Computed values

r2SCAN+rVV10 run on Pb4HgS5 (C2) finished: formation energy = -0.58 eV per atom
DFT (PBEsol) run on ZrHgZn (P63mc) finished: formation energy = -0.29 eV per atom
DFT (r2SCAN) run on LiOs2O6 (P42/mnm, No. 136) finished: formation energy = -1.35 eV per atom
DFT (PBE) run on tantalum arsenide (TaAs) (I41md, No. 109) finished: formation energy = -0.55 eV per atom
r2SCAN+U run on Na2CrH2F8 (C2/m, No. 12) finished: formation energy = -2.54 eV per atom
DFT (r2SCAN) run on Hf3WN3 (P4/nmm) finished: formation energy = -1.62 eV per atom
r2SCAN+rVV10 run on ordered MoTe1.4Se0.6 (Cm, No. 8) finished: formation energy = -0.42 eV per atom
DFT (r2SCAN) run on CsLiCdTe2 (I-4m2) finished: formation energy = -1.08 eV per atom
r2SCAN+rVV10 run on LiSrAlF6 (P-31c) finished: formation energy = -3.90 eV per atom
DFT (PBE) run on cryolite-type Na3GdCl6 (P21/c) finished: formation energy = -2.04 eV per atom
DFT (r2SCAN) run on La2Fe2O3Te2 (I4/mmm, No. 139) finished: formation energy = -2.10 eV per atom
DFT (PBEsol) run on CsAgCl2 (P4/mbm, No. 127) finished: formation energy = -1.24 eV per atom
r2SCAN+rVV10 run on TlTmTe2 (P63/mmc, No. 194) finished: formation energy = -1.18 eV per atom
DFT (PBE) run on YCo2B2 (I4/mmm, No. 139) finished: formation energy = -0.58 eV per atom
DFT (r2SCAN) run on YPd3Si2 (Imma, No. 74) finished: formation energy = -0.83 eV per atom
r2SCAN+U run on KVCl3 (P-1) finished: formation energy = -1.88 eV per atom [measured: KVCl3 (phase not stated): formation enthalpy = -235.1 kcal/mol]
r2SCAN+U run on TiICl2 (P1, No. 1) finished: formation energy = -1.56 eV per atom
DFT (r2SCAN) run on ZrPdSn (P63mc, No. 186) finished: formation energy = -0.78 eV per atom
r2SCANh run on ordered Mg0.5Zn0.5BeSe2 (I-42m, No. 121) finished: formation energy = -1.03 eV per atom
DFT (r2SCAN) run on BeB11C3 (Cm, No. 8) finished: formation energy = 0.01 eV per atom
DFT (r2SCAN) run on LiYb2MgSn2 (P-6m2, No. 187) finished: formation energy = -0.61 eV per atom
r2SCAN+U+rVV10 run on K3Mo2Br3Cl6 (P1, No. 1) finished: formation energy = -1.59 eV per atom
DFT (r2SCAN) run on AgAsSe2 (P21/c, No. 14) finished: formation energy = -0.13 eV per atom [measured: AgAsSe2 (phase not stated): formation enthalpy = -54.4 kJ/mol, or -0.141 eV/atom (298 K, EMF)]
r2SCANh run on TlAsO4 (I41/a) finished: formation energy = -1.12 eV per atom